DFT results

- Cs4RbI5 in I4/mmm: r²SCAN+rVV10 average QTAIM atomic volume of Cs 42.0 Å3, average QTAIM atomic volume of Rb 32.8 Å3, average QTAIM atomic volume of I 64.5 Å3
- In3Ga4Sn4 in Amm2: r2SCAN average QTAIM atomic volume of In 24.7 Å3, average QTAIM atomic volume of Ga 20.3 Å3, average QTAIM atomic volume of Sn 27.4 Å3
- Ba3SrMg in C2/m: r2SCAN average QTAIM atomic volume of Ba 47.7 Å3, average QTAIM atomic volume of Sr 70.4 Å3, average QTAIM atomic volume of Mg 60.4 Å3
- MnNi2 in Pnma: r2SCAN average QTAIM atomic volume of Mn 10.6 Å3, average QTAIM atomic volume of Ni 12.1 Å3
- Cs3AcPu2Te6 in C2/m, #12: r²SCAN+rVV10 average QTAIM atomic volume of Cs 41.2 Å3, average QTAIM atomic volume of Ac 27.7 Å3, average QTAIM atomic volume of Pu 24.0 Å3, average QTAIM atomic volume of Te 51.5 Å3
- FeZr3F15 in R-3c, #167: r²SCAN+U average QTAIM atomic volume of Fe 7.4 Å3, average QTAIM atomic volume of Zr 9.2 Å3, average QTAIM atomic volume of F 12.8 Å3
- MgGeSe3 in P21/m: r²SCAN+rVV10 average QTAIM atomic volume of Mg 6.2 Å3, average QTAIM atomic volume of Ge 16.2 Å3, average QTAIM atomic volume of Se 35.7 Å3
- AmBrCl in Pnma, #62: r²SCAN+rVV10 average QTAIM atomic volume of Am 22.4 Å3, average QTAIM atomic volume of Br 31.3 Å3, average QTAIM atomic volume of Cl 24.4 Å3